Calculated properties

Calculations on S solute at a Σ7 (111) twist boundary in fcc Cu (site of lowest segregation energy, one solute atom per 1.16 nm²) with DFT (r2SCAN) yield a minimum S-Cu distance from the solute of 2.34 Å, a QTAIM charge of the S solute of -0.76 e and a Voronoi cell volume of the S solute of 11.9 Å^3.